First-principles data

Task: estimate the r²SCAN result for Sr2ZrO4 [Pbam].
Answer: hole polaron coupling constant α 5.5 and electron polaron coupling constant α 2.9

Task: estimate the r²SCAN result for Ba4Zr3TiO12 [I4mm].
Answer: hole polaron coupling constant α 4.4 and electron polaron coupling constant α 2.9

Task: estimate the r²SCAN result for ordered In0.25Al0.75Sb [P-43m].
Answer: hole polaron coupling constant α 0.15 and electron polaron coupling constant α 0.12

Q: What does r²SCAN give for Sb2AsS2 [C2/m]?
A: The hole polaron coupling constant α is 0.95 and the electron polaron coupling constant α is 0.84.

Task: estimate the r²SCAN result for RuBi4I2 [I4/m].
Answer: hole polaron coupling constant α 3.0 and electron polaron coupling constant α 1.1

Q: What does r²SCAN give for TiSnO4 [I4_1md]?
A: The hole polaron coupling constant α is 3.0 and the electron polaron coupling constant α is 2.5.

Q: What does r²SCAN give for CdGeN2 [Pna21]?
A: The hole polaron coupling constant α is 1.5 and the electron polaron coupling constant α is 0.42.

Q: What does r²SCAN give for B3 BeSe?
A: The hole polaron coupling constant α is 0.51 and the electron polaron coupling constant α is 0.39.